PBEsol on HSE06 geometries run on C (Fd-3m), Au on C's site, charge -2, spin 1/2, about Cs symmetry, nucleus: C with 4 C at 1.52 to 1.55 Å, 5.36 Å from the atom with the most spin finished: isotropic ¹³C hyperfine coupling a = 17.1 MHz, axial ¹³C hyperfine coupling b (A∥ = a + 2b) = 1.21 MHz, net spin on the atom (in its Voronoi cell) = 0.010 electrons
DFT-HSE06 run on 4H-silicon carbide (P6₃mc), titanium-silicon pair (Ti_Si–Si_C), 4H polytype, charge -1, spin 1/2, on the quasi-cubic site of C and the quasi-cubic site of Si, about Cs symmetry, nucleus: C with 4 Si at 1.87 to 1.89 Å, 3.99 Å from the atom with the most spin, mean of 2 alike finished: isotropic ¹³C hyperfine coupling a = 20.6 MHz, axial ¹³C hyperfine coupling b (A∥ = a + 2b) = 1.04 MHz, net spin on the atom (in its Voronoi cell) = 0.011 electrons, net s spin on the atom (in its PAW sphere) = 0.003 electrons, net p spin on the atom (in its PAW sphere) = 0.005 electrons